triclinic Cu5Au4Ga [#2] by DFT (r2SCAN) => formation energy -0.06 eV per atom